B3LYP gives cubic K2TeCl6 a theoretical direct band gap of 3.906 eV. PBEsol predicts that cubic AlN in F-43m (ε_biax = +1.6% in the (001) plane, all other strains zero) has a theoretical energy band gap of 3.1 eV. Measurements on unstrained AlN (zincblende, F-43m) find a band gap of 5.34 eV. PBEsol gives C3Si5 in Pm a cell volume per atom of 12 Å^3/atom. BLYP gives PbZrO3 in Pm-3m (at 5 GPa) a lowest optical phonon frequency at Γ (imaginary shown as negative) of -120.2 cm⁻¹.